CuAl$_{4}$ (space group R$\bar{3}$m), (10$\bar{1}$1) slab, thickness t = 7.3 Å by HISS (remark: doubtful: it includes the strain energy of another functional's geometry) → surface energy 1.01 J/m2
FeCo$_{6}$Pd (space group P3m1), (11$\bar{2}$0) slab, thickness t = 5.0 Å by HSE12 (remark: doubtful: it includes the strain energy of another functional's geometry) → surface energy 1.51 J/m2
CaPtH4(1 1 0) slab (space group Immm), 12.0 Å film by PET-OMat-S+D3(BJ) (machine-learned potential) → surface energy 0.54 J/m2
Y$_{2}$ScN$_{3}$ (space group P$\bar{3}$m1), (11$\bar{2}$0) slab, thickness t = 8.4 Å by r2SCAN+SOC (remark: doubtful: it includes the strain energy of another functional's geometry) → surface energy 2.53 J/m2
SrTe (space group P6$_{3}$/mmc), (10$\bar{1}$0) slab, thickness t = 11.9 Å by vdW-DF2 (remark: doubtful: it includes the strain energy of another functional's geometry) → surface energy 0.57 J/m2
Ca$_{3}$InN$_{3}$ (space group Cmcm), (001) slab, thickness t = 10.0 Å by r2SCAN+rVV10 (remark: doubtful: it includes the strain energy of another functional's geometry) → surface energy 0.82 J/m2
FeB-type ZrGe, (110) slab, thickness t = 3.4 Å by r²SCAN → surface energy 1.58 J/m2
Y$_{5}$SiSe$_{5}$ (space group C2/m), (100) slab, thickness t = 6.1 Å by r2SCAN+SOC (remark: doubtful: it includes the strain energy of another functional's geometry) → surface energy 1.31 J/m2
Ti$_{2}$FePtSb$_{2}$ (space group I$\bar{4}$2d), (110) slab, thickness t = 6.4 Å by MACE-MPA-0 (machine-learned potential) → surface energy 1.40 J/m2
MnIr$_{2}$Ni$_{6}$ (space group P$\bar{1}$), (001) slab, thickness t = 16.2 Å by MACE-MPA-0 (machine-learned potential) (remark: not the ground state) → surface energy 2.56 J/m2
ReGa$_{3}$ (space group P4$_{2}$/mnm), (100) slab, thickness t = 9.7 Å by GGA-PBEsol → surface energy 1.84 J/m2
MgMn$_{2}$F$_{6}$ (space group R$\bar{3}$), (0001) slab, thickness t = 20.3 Å by GGA-PBEsol (remark: doubtful: the cell's symmetry or starting geometry may have kept it from a lower structure) → surface energy 0.42 J/m2